| formula | system | theory | remark | quadrupole coupling C_Q of ¹¹⁵In [MHz] |
|---|---|---|---|---|
| InGaZnO₄ quenched into the amorphous state at 3 K ps⁻¹ | In atom (bonded to 6 O; 3.00 Å from the defect) at an O vacancy holding two H (charge +2; as one H on metal and a hydroxyl; the missing O was bonded to 2 In, 1 Ga and 1 Zn; nearest metals Ga at 1.9 Å, Zn at 2.1 Å, In at 2.3 Å, In at 2.5 Å and Zn at 3.3 Å) | LAK on r²SCAN geometries | such values missed their lab check, which had only other elements; a learned potential made the glass | 241 |